Calculated properties

DFT-PBEsol run on Pt (Fm3̄m), +1.5% biaxial strain in the (111) plane finished: intrinsic resistivity at 300 K = 8 μΩ·cm; vs experiment: unstrained Pt (Fm-3m): resistivity 9.81 μΩ cm (273 K, bulk metal)
SCAN run on yttrium gallium nitride Y₃GaN (Pm3̄m) finished: average volume per atom = 21 Å3/atom